DFT results

At the PET-OMat-S (machine-learned potential) level, InGaNAs (No. 160) shows an enthalpy of formation of 0.18 eV per atom.

At the MACE-MPA-0 (machine-learned potential) level, H2CdSiO4 (No. 6) shows an isotropic shear modulus μ (Hill approximation) of 64.36 GPa and an E_VRH of 164.8 GPa.

According to r2SCAN, MgMn2F10 (No. 5) has a net magnetization of 0.46 μB/atom.

At the PET-OMat-S (machine-learned potential) level, CoAl3 (No. 123) (+2.4% biaxial strain in the (001) plane) shows a lowest optical phonon frequency at Γ (imaginary shown as negative) of 85.36 1/cm.